Sm$_{2}$Ge$_{2}$O$_{7}$ [C2/m] by r2SCAN -> density 5.69 g/cm³, energy above competing phases 24 meV/atom